Crystal, System, Theory, Remark, Core-electron binding energy shift ΔCEBE of Ga 2p from the Ga mean in the defect-free film [eV]
amorphous Ga-Zn mixed oxide with a molar Ga-to-Zn ratio of 5:1, "Ga atom (with a share of the trapped electrons; neighbours O at 1.84, 1.89 and 1.92 Å; nearest metal Ga at 2.38 Å; 2.28 Å from the defect) at interstitial H (charge -1; as a hydroxyl; nearest metals Ga at 2.3 Å, Ga at 2.4 Å, Ga at 2.6 Å, Ga at 2.7 Å and Zn at 3.1 Å)", r2SCAN ΔSCF, "not checked against measurements; a learned potential made the glass; metals trap two of the electrons; without the cell's charged background, about 0.2 eV higher per unit of positive charge", -0.65